tetragonal HfZr2Cu [No. 123], (110) surface plane, 4.4 Å film by DFT-HSE06 => calculated band gap 0.00 eV
tetragonal CrTaC2 [No. 123], (110) surface plane, 10.8 Å film by DFT-HSE06 => calculated band gap 0.00 eV
NaAuC2 [P4/mmm], (110) surface, 5.3 Å film by DFT-HSE06 => calculated band gap 3.08 eV
IrCo [P-6m2], (11-20) surface, 6.6 Å film by DFT-PBEsol => calculated band gap 0.00 eV
orthorhombic In2GaAsSb2 [No. 22] by DFT (LDA) => calculated band gap 0.00 eV
monoclinic Ca2Ir2InSn3 [No. 8], (010) surface plane, 4.3 Å film by DFT-HSE06 => calculated band gap 0.00 eV
monoclinic CaLaGeSn [No. 5] by DFT-HSE06 => calculated band gap 0.00 eV
rhombohedral In5N3As2 [No. 166], (11-20) surface plane, 6.9 Å film by HSE12s => calculated band gap 0.00 eV